{"formula": "Mn6Co5Ni", "sg": "#71", "case": "(001) facet, 12.0 Å thick film", "xc": "HISS", "average DOS within approximately ±0.2 eV of the Fermi level [states/eV per atom]": 0.279, "spin polarisation near the Fermi level [%]": -31.49, "maximum local spin moment [μ_B]": 4.019}
{"formula": "Ti3MoSi4", "sg": "Cmc21", "case": "(010) surface, 9.9 Å film", "xc": "HISS+SOC", "average DOS within approximately ±0.2 eV of the Fermi level [states/eV per atom]": 0.456}
{"formula": "μ-Nb7Fe6", "case": "(10-11) facet, 12.6 Å thick film", "xc": "N12", "average DOS within approximately ±0.2 eV of the Fermi level [states/eV per atom]": 1.486, "spin polarisation near the Fermi level [%]": -17.31, "maximum local spin moment [μ_B]": 2.247}
{"formula": "BaPdP", "sg": "#109", "case": "(100) facet, 6.6 Å thick film", "xc": "TM", "average DOS within approximately ±0.2 eV of the Fermi level [states/eV per atom]": 0.877}
{"formula": "V8Pt", "case": "(101) film, t_film ≈ 11 Å, surface ∥ parent {310}_cubic", "xc": "LDA (VWN)", "average DOS within approximately ±0.2 eV of the Fermi level [states/eV per atom]": 1.124}
{"formula": "La2CrAl3", "sg": "P63/mmc", "case": "(10-10) surface, 4.9 Å film", "xc": "r2SCAN", "average DOS within approximately ±0.2 eV of the Fermi level [states/eV per atom]": 0.706, "spin polarisation near the Fermi level [%]": 7.35, "maximum local spin moment [μ_B]": 3.717}
{"formula": "VCuAl", "sg": "#129", "xc": "PBEsol", "average DOS within approximately ±0.2 eV of the Fermi level [states/eV per atom]": 0.543, "Hill-averaged shear modulus GH [GPa]": 78.43, "isotropic Young's modulus in the Voigt–Reuss–Hill (VRH) scheme [GPa]": 200.7, "C11 [GPa]": 212.8, "C12 [GPa]": 137.4, "C13 [GPa]": 106.4}
{"formula": "Zr5NO2", "case": "(110) film, with a thickness of about 10 Å, orientation given in the ordered crystal's own axes", "xc": "vdW-DF3-opt1", "average DOS within approximately ±0.2 eV of the Fermi level [states/eV per atom]": 0.692}